Calculated properties

PBEsol run on TaPd₂Cu (space group I4/mmm) (remark: doubtful) finished: Drude plasma energy (along c) = 2.590 eV
r2SCAN run on TiPd₂Cu (space group I4/mmm), cell parameters taken from HfPd₂Cu (remark: doubtful) finished: Drude plasma energy (along c) = 4.438 eV
r2SCAN run on BaSrPdGa (space group R3m) (remark: doubtful) finished: Drude plasma energy (along c) = 2.398 eV, resistivity times mean free path, ρλ (along c) = 26.37 10⁻¹⁶ Ω m²
PBEsol+D3(BJ) run on Si₃C (space group P4̄m2), +1.6% (001) biaxial strain (remark: doubtful) finished: Drude plasma energy (along c) = 1.392 eV
r2SCAN run on NbTiZnIn (space group P4mm) (remark: doubtful) finished: Drude plasma energy (along c) = 1.902 eV
r2SCAN run on MoCuNi2 (space group I4/mmm) (remark: doubtful) finished: Drude plasma energy (along c) = 3.509 eV
PBEsol run on BaMgAu₂Ga₂ (space group P3̄m1) (remark: doubtful) finished: Drude plasma energy (along c) = 1.257 eV, resistivity times mean free path, ρλ (along c) = 139.7 10⁻¹⁶ Ω m²
r2SCAN run on ScRh2Ni (space group P4/mmm), on the lattice of ScRh2Pt finished: Drude plasma energy (along c) = 5.002 eV, resistivity times mean free path, ρλ (mean over directions) = 8.661 10⁻¹⁶ Ω m², resistivity times mean free path, ρλ (in the basal plane) = 8.523 10⁻¹⁶ Ω m², resistivity times mean free path, ρλ (along c) = 8.950 10⁻¹⁶ Ω m²
r2SCAN run on Zr₂ZnAl (space group I4/mmm) (remark: doubtful) finished: Drude plasma energy (along c) = 2.481 eV
PBEsol run on Y₂HfO₃ (space group I4/mmm), cell parameters taken from Y₂HfN₃ (remark: doubtful: two programs disagree under PBEsol) finished: Drude plasma energy (along c) = 5.471 eV
PBEsol run on MgHf₂C (space group R3̄m) finished: Drude plasma energy (along c) = 2.501 eV, resistivity times mean free path, ρλ (mean over directions) = 19.03 10⁻¹⁶ Ω m², resistivity times mean free path, ρλ (in the basal plane) = 15.68 10⁻¹⁶ Ω m², resistivity times mean free path, ρλ (along c) = 33.25 10⁻¹⁶ Ω m², energy relative to the P63/mmc structure = -21.10 meV/atom, Poisson's ratio (Hill average) = 0.318
r2SCAN run on Rh5Al (space group P4/mmm) (remark: doubtful) finished: Drude plasma energy (along c) = 5.071 eV
r2SCAN run on Zr2AgSi (space group P4/mmm), on the lattice of Zr2AgAl (remark: doubtful) finished: Drude plasma energy (along c) = 2.780 eV
r2SCAN run on SrAl (space group R3̄m) (remark: doubtful) finished: Drude plasma energy (along c) = 1.339 eV
LDA run on Hf2CS (space group R3m) (remark: doubtful) finished: Drude plasma energy (along c) = 1.282 eV, resistivity times mean free path, ρλ (along c) = 132.0 10⁻¹⁶ Ω m²
PBEsol run on MgAl₅ (space group P6̄2m), cell parameters taken from MgGa₅ finished: Drude plasma energy (along c) = 10.52 eV, resistivity times mean free path, ρλ (mean over directions) = 6.273 10⁻¹⁶ Ω m², resistivity times mean free path, ρλ (in the basal plane) = 6.422 10⁻¹⁶ Ω m², resistivity times mean free path, ρλ (along c) = 5.994 10⁻¹⁶ Ω m²
r2SCAN run on Zn2ScPd3 (space group P4/mmm) (remark: doubtful) finished: Drude plasma energy (along c) = 2.907 eV, resistivity times mean free path, ρλ (along c) = 36.67 10⁻¹⁶ Ω m²
r2SCAN run on BaAg2Ga (space group R-3m) (remark: doubtful) finished: Drude plasma energy (along c) = 1.900 eV
PBEsol run on Nb2B (space group R3m) (remark: doubtful) finished: Drude plasma energy (along c) = 1.773 eV, resistivity times mean free path, ρλ (along c) = 38.51 10⁻¹⁶ Ω m²
r2SCAN run on Zr5Li (space group P4/mmm) (remark: doubtful) finished: Drude plasma energy (along c) = 2.782 eV
r2SCAN run on Ti₂Mo₂Ru (space group I4/mmm) (remark: doubtful) finished: Drude plasma energy (along c) = 3.416 eV, resistivity times mean free path, ρλ (along c) = 25.58 10⁻¹⁶ Ω m²
r2SCAN run on Ba₂NiAuAs₂ (space group P6̄m2) (remark: doubtful) finished: Drude plasma energy (along c) = 0.170 eV
PBEsol run on SrLiO₂ (space group P4/mmm), cell parameters taken from SrAgO₂ (remark: doubtful) finished: Drude plasma energy (along c) = 1.333 eV, resistivity times mean free path, ρλ (along c) = 38.64 10⁻¹⁶ Ω m²
r2SCAN run on IrNi (space group P4/mmm), cell parameters taken from IrRh finished: Drude plasma energy (along c) = 5.991 eV, resistivity times mean free path, ρλ (mean over directions) = 5.549 10⁻¹⁶ Ω m², resistivity times mean free path, ρλ (in the basal plane) = 5.098 10⁻¹⁶ Ω m², resistivity times mean free path, ρλ (along c) = 6.741 10⁻¹⁶ Ω m²